Crystal & Symmetry & Functional & Result \\
\hline
TlAl3(BO3)4 & C2/c & r2SCAN+rVV10 & m*$_{DOS}$,e 0.75 m₀; valence-band DOS effective mass 9.89 m₀; minimum energy separation to the next conduction band for states near the CBM 0.32 eV; electron effective mass in the lightest direction 0.65 m₀; heaviest principal electron mass 1.09 m₀; abs(E$_{c}$↑ − E$_{c}$↓) 0.00 eV \\
Ga$_{2}$Se$_{5}$ & C2/m, no. 12 & DFT (r2SCAN) & m*$_{DOS}$,e 0.43 m₀; valence-band DOS effective mass 1.20 m₀; r²SCAN mean hole effective mass m$_{h}$* 0.77 m₀; minimum energy separation to the next conduction band for states near the CBM 0.30 eV; electron effective mass in the lightest direction 0.14 m₀; heaviest principal electron mass 0.64 m₀ \\
PrBr$_{2}$Cl & P2$_{1}$/m, no. 11 & r2SCAN+rVV10 & m*$_{DOS}$,e 1.23 m₀; valence-band DOS effective mass 3.06 m₀; minimum energy separation to the next conduction band for states near the CBM 0.18 eV; electron effective mass in the lightest direction 1.06 m₀; heaviest principal electron mass 1.98 m₀; abs(E$_{c}$↑ − E$_{c}$↓) 0.00 eV \\
zinc metaarsenite & P4$_{2}$/mbc, no. 135 & a calculation of effective masses (r2SCAN on HSE06's structure, without spin-orbit coupling) & m*$_{DOS}$,e 1.07 m₀; valence-band DOS effective mass 3.59 m₀; mean hole effective mass m$_{h}$* 1.80 m₀; minimum energy separation to the next conduction band for states near the CBM 0.22 eV; electron effective mass in the lightest direction 0.76 m₀; heaviest principal electron mass 1.35 m₀ \\
ordered Ga$_{0.5}$Al$_{0.5}$AsO$_{4}$ & P$\bar{1}$, no. 2 & r2SCAN+rVV10 & m*$_{DOS}$,e 0.36 m₀; valence-band DOS effective mass 1.43 m₀; minimum energy separation to the next conduction band for states near the CBM 3.26 eV; electron effective mass in the lightest direction 0.31 m₀; heaviest principal electron mass 0.45 m₀; abs(E$_{c}$↑ − E$_{c}$↓) 0.00 eV \\